{"formula": "InGaZnO4 (amorphous, quench rate = 270 K/ps)", "case": "In atom (neighbours O at 2.03, 2.04, 2.07 and 2.31 Å; nearest metal In at 3.18 Å; 2.18 Å from the defect) at an O vacancy (charge +1; the missing O was bonded to 1 In, 1 Ga and 2 Zn; nearest metals Ga at 1.9 Å, In at 2.2 Å, Zn at 2.4 Å, Zn at 2.6 Å and Ga at 3.4 Å)", "xc": "r2SCAN", "remark": "a learned potential made the glass; this form is never the stable one in HSE06", "net s spin on the atom (in its PAW sphere) [electrons]": 0.012, "net p spin on the atom (in its PAW sphere) [electrons]": 0.012, "net d spin on the atom (in its PAW sphere) [electrons]": 0.006}